Calculated properties

[r2SCAN+rVV10//rev-vdW-DF2] CH₃C(C)CH(ads) → CH₃CC(ads) + CH(ads) on Al₃Ti(110) with Al termination (remark: not checked against measurements): reaction energy (each species adsorbed separately) = 0.64 eV
[B3LYP-D4/C-PCM] second intermediate in the aqueous cleavage of the Si-O bond of Si(OH)2F-OSi(OH)3 (a cluster model of SiO2) by HF with H3O⁺, 3 further explicit waters, etchant at 1 mol/L, its parts already together, associative path; at this point: adduct: Si-O distance (bond to the leaving group) = 1.885 Å